Simulation summary

SevenNet-0 (machine-learned potential) predicts that CsZnTlF4 [I4mm, No. 107] (+1% [001] uniaxial strain) has a volume of 20 Å³/atom.

GGA-PBEsol predicts that ordered In0.5Al0.25Ga0.25S [Cm, No. 8] has a mean electron mass of 0.27 m_e.

r²SCAN predicts that ordered GaP0.8Sb0.2 [Cm, No. 8] (in the Ga5As4Sb lattice) (remark: without LO-TO splitting) has a top optical phonon of 336 cm-1.

GGA-PBEsol predicts that LaAuZn2In [F222, No. 22] has a volume of 21 Å³/atom.